Calculations on tetragonal LiAl4InS4Se4 (space group P-42m) with r2SCAN meta-GGA yield an energy of formation of -1.12 eV/atom.

With vdW-DF-cx, we obtain for Ti2CSb (space group R-3m) (remark: doubtful: it includes the strain energy of another functional's geometry) an energy of formation of -0.73 eV/atom.

Calculations on orthorhombic In3As2Sb (space group Cmc21) with r2SCAN meta-GGA yield an energy of formation of -0.32 eV/atom.

Calculations on tetragonal ZrTiSn (space group P4/nmm) with DFT (PBEsol) yield an energy of formation of -0.51 eV/atom.

Calculations on orthorhombic ordered Sn0.5Ge0.25Si0.25 (space group I212121) with BEEF-vdW (remark: doubtful: it includes the strain energy of another functional's geometry) yield an energy of formation of 0.12 eV/atom.

With r2SCAN meta-GGA, we obtain for trigonal TlNiGaF6 (space group P312) an energy of formation of -2.49 eV/atom.

With HSE06 hybrid DFT, we obtain for MgZrPdAg (space group F-43m) (remark: doubtful: it includes the strain energy of another functional's geometry) an energy of formation of -0.44 eV/atom.

With DFT (PBEsol), we obtain for UMoC2 (space group Pnma) an energy of formation of -0.35 eV/atom.

With r2SCAN+rVV10, we obtain for orthorhombic ordered InP0.6Sb0.4 (space group Imm2) (remark: doubtful: it includes the strain energy of another functional's geometry) an energy of formation of -0.26 eV/atom.

Calculations on monoclinic LiSbS (space group P21/m) with r2SCAN+D4 (remark: doubtful: it includes the strain energy of another functional's geometry) yield an energy of formation of -0.87 eV/atom.

Calculations on trigonal In2Ga4PSb5 (space group P3m1) with HSE06 hybrid DFT (remark: doubtful: it includes the strain energy of another functional's geometry) yield an energy of formation of -0.18 eV/atom.

Calculations on tetragonal Ta2Ru5Co (space group P4/mmm) with HSE06 hybrid DFT yield an energy of formation of -0.16 eV/atom.

Calculations on Ag3Br2Cl3 (space group Cm) with TM (remark: doubtful: it includes the strain energy of another functional's geometry) yield an energy of formation of -0.42 eV/atom.

Calculations on cubic FrKScAgCl6 (space group F-43m) with MS1 yield an energy of formation of -1.86 eV/atom.

With DFT (PBEsol), we obtain for orthorhombic cadmium telluride (CdTe) (space group Pbca) an energy of formation of -0.34 eV/atom. In experiments on CdTe (F-43m), the formation enthalpy is -102.6 kJ/mol, or -0.5317 eV/atom (298 K).

Calculations on LaAuZn2In (space group I-4m2) with r2SCAN meta-GGA yield an energy of formation of -0.53 eV/atom.

Calculations on cubic Rb2MgCdF6 (space group Fm-3m) with BEEF-vdW (remark: doubtful: it includes the strain energy of another functional's geometry) yield an energy of formation of -2.99 eV/atom.

With BEEF-vdW, we obtain for monoclinic Zn3CdHg2O6 (space group Cm) an energy of formation of -0.90 eV/atom.

With HSE06 hybrid DFT, we obtain for orthorhombic Pd4Te (space group Fdd2) (remark: doubtful: it includes the strain energy of another functional's geometry) an energy of formation of -0.36 eV/atom.

Calculations on tetragonal LiAl3In2S4Se4 (space group P-4) with MS2 (remark: doubtful: it includes the strain energy of another functional's geometry) yield an energy of formation of -0.95 eV/atom.

With r2SCAN meta-GGA, we obtain for hexagonal SrPdP (space group P63/mmc) an energy of formation of -1.13 eV/atom.

Calculations on rhombohedral InGa4PSb4 (space group R3m) with r2SCAN+SOC (remark: doubtful: it includes the strain energy of another functional's geometry) yield an energy of formation of -0.21 eV/atom.

With SevenNet-l3i5 (machine-learned potential), we obtain for tetragonal Pb2ZnReO6 (space group I4/m) an energy of formation of -1.31 eV/atom.

With DFT (PBEsol), we obtain for Sr4SbBr5 (space group C2/m) an energy of formation of -1.98 eV/atom.

With r2SCAN meta-GGA, we obtain for stannite Cu2HgGeS4 an energy of formation of -0.40 eV/atom.

With HSE06 hybrid DFT, we obtain for monoclinic InAu5Sb2 (space group P21/m) (remark: doubtful: it includes the strain energy of another functional's geometry) an energy of formation of 0.01 eV/atom.

Calculations on Hf2FeCo6 (space group C2/m) with r2SCAN meta-GGA yield an energy of formation of -0.22 eV/atom.

With PBEsol+D3(BJ), we obtain for AlGa2S3 (space group Cm) (remark: doubtful: it includes the strain energy of another functional's geometry) an energy of formation of -0.77 eV/atom.

Calculations on TiAl5 (space group C2/m) with DFT (PBEsol) yield an energy of formation of -0.15 eV/atom.

Calculations on rhombohedral Ti7Cr6 (space group R-3m) with TM (remark: doubtful: it includes the strain energy of another functional's geometry) yield an energy of formation of 0.05 eV/atom.

With r2SCAN meta-GGA, we obtain for rhombohedral Ba2NiP (space group R3m) (remark: doubtful: it includes the strain energy of another functional's geometry) an energy of formation of -0.70 eV/atom.

With PET-OMat-S (machine-learned potential), we obtain for tetragonal DyCo2Ge2 (space group I4/mmm) an energy of formation of -0.61 eV/atom.